{"formula": "In2Al5As5Sb2", "sg": "Cm", "case": "neutral In-on-Al antisite (site 2 of 5), 42-atom cell", "xc": "HSE06", "calculated widest gap near the Fermi level [eV]": 0.967, "calculated gap between filled and empty levels [eV]": 0.967}
{"formula": "Ca4IrO6", "sg": "R-3c, #167", "case": "La replacing Ca (La_{Ca}) (8-fold site), substitution level 1/16", "xc": "HSE06", "calculated widest gap near the Fermi level [eV]": 2.680, "calculated gap between filled and empty levels [eV]": 0.114, "net spin moment of the cell [μB]": 3, "largest spin moment on one atom [μB]": 0.561}
{"formula": "Rb4SSe", "sg": "R-3m", "case": "neutral Se-on-S antisite, 24-atom cell", "xc": "DD-r2SCANH", "calculated widest gap near the Fermi level [eV]": 4.050, "calculated gap between filled and empty levels [eV]": 4.050}
{"formula": "chalcopyrite CuGaSe2", "sg": "I-42d", "case": "Ni substituting for Ga, 1 in 10", "experiment": "undoped CuGaSe2 (I-42d): band gap 1.6 eV", "xc": "PBE0", "remark": "doubtful", "calculated widest gap near the Fermi level [eV]": 0.812, "calculated gap between filled and empty levels [eV]": 0.812}
{"formula": "MgCdZn6O8", "sg": "P3m1, #156", "case": "neutral O monovacancy (V_{O}) (site 4 of 4), 32-site supercell", "xc": "r2SCAN0", "calculated widest gap near the Fermi level [eV]": 2.832, "calculated gap between filled and empty levels [eV]": 2.832}
{"formula": "HCuOF", "sg": "P21/c, #14", "case": "Ag replacing Cu (Ag_{Cu}), substitution level 1/8", "xc": "HSE06", "calculated widest gap near the Fermi level [eV]": 2.581, "calculated gap between filled and empty levels [eV]": 2.581, "net spin moment of the cell [μB]": 0.000, "largest spin moment on one atom [μB]": 0.799}
{"formula": "Ga2S2Te", "sg": "I41md, #109", "case": "Cl replacing Te (Cl_{Te}), substitution level 1/6", "xc": "HSE06", "calculated widest gap near the Fermi level [eV]": 1.809, "calculated gap between filled and empty levels [eV]": 0.000}
{"formula": "Cu2MnSiSe4", "sg": "Pmn21, #31", "xc": "HSE06", "calculated widest gap near the Fermi level [eV]": 1.876, "calculated gap between filled and empty levels [eV]": 1.876, "largest spin moment on one atom [μB]": 4.514}